{"formula": "a-Al₂O₃ functionalized with OH at 7.2 groups/nm²", "case": "intact adsorbed acetone, surface coverage 0.90 nm⁻²", "xc": "r2SCAN on r2SCAN+rVV10 geometries", "remark": "one small patch, and a learned potential made the glass; the surface is metastable, as it has a lower form", "shift of the vacuum level by the adsorbate (relative to the adsorbate-free surface) [eV]": -1.00}
{"formula": "dehydrated amorphous SiO₂ surface exposing strained silicon atoms and bearing 1.4 free OH groups per square nanometer", "case": "intact adsorbed EtCOOH, surface coverage 0.69 nm⁻²", "xc": "r2SCAN on r2SCAN+rVV10 geometries", "remark": "one small patch, and a learned potential made the glass; the surface is metastable, as it has a lower form; at best metastable, as a reacted form is lower", "shift of the vacuum level by the adsorbate (relative to the adsorbate-free surface) [eV]": -0.86}
{"formula": "bare Si(100) in the p(2×2) buckled-dimer reconstruction", "case": "intact adsorbed SiHMe3, surface coverage 0.85 nm⁻²", "xc": "r2SCAN on r2SCAN+rVV10 geometries", "shift of the vacuum level by the adsorbate (relative to the adsorbate-free surface) [eV]": -1.02}
{"formula": "amorphous HfO2 with 6.7 OH per nm²", "case": "intact adsorbed H2S, coverage 0.84 per nm²", "xc": "r2SCAN on r2SCAN+rVV10 geometries", "remark": "one small patch, and a learned potential made the glass", "shift of the vacuum level by the adsorbate (relative to the adsorbate-free surface) [eV]": 0.01}
{"formula": "clean amorphous InGaZnO₄ surface", "case": "intact adsorbed GaEt3, surface coverage 0.86 nm⁻²", "xc": "r2SCAN on r2SCAN+rVV10 geometries", "remark": "one small patch, and a learned potential made the glass; partly dissociated, with a bond stretched by over 18%; at best metastable, as a reacted form is lower", "shift of the vacuum level by the adsorbate (relative to the adsorbate-free surface) [eV]": -0.75}
{"formula": "β-Si₃N₄(10-10) surface with 4.5 NH₂ and 4.5 NH groups per nm²", "case": "intact adsorbed HfCl4, surface coverage 0.76 nm⁻²", "xc": "r2SCAN on r2SCAN+rVV10 geometries", "shift of the vacuum level by the adsorbate (relative to the adsorbate-free surface) [eV]": 1.78}
{"formula": "monoclinic ZrO₂(-111) hydroxylated to 4.5 bridged OH groups/nm²", "case": "adsorbed product of the step O-H* + HfCl4 → O-HfCl3* + HCl, surface coverage 0.75 nm⁻²", "xc": "r2SCAN on r2SCAN+rVV10 geometries", "remark": "the product may have lower forms", "shift of the vacuum level by the adsorbate (relative to the adsorbate-free surface) [eV]": 1.00}
{"formula": "clean, dimerized Si₀.₅Ge₀.₅(100) with p(2x2) dimer buckling", "case": "reacted SiH2I2 (split into H2ISi (on Ge and Si) and I (on Si)), surface coverage 0.82 nm⁻²", "xc": "r2SCAN on r2SCAN+rVV10 geometries", "remark": "one random arrangement of the alloy; other products may be lower", "shift of the vacuum level by the adsorbate (relative to the adsorbate-free surface) [eV]": -0.36}